First-principles data

1. UHSe [#187]: r²SCAN mean Bader basin volume V_Bader of U 20.4 Å3, mean Bader basin volume V_Bader of H 7.3 Å3, mean Bader basin volume V_Bader of Se 26.8 Å3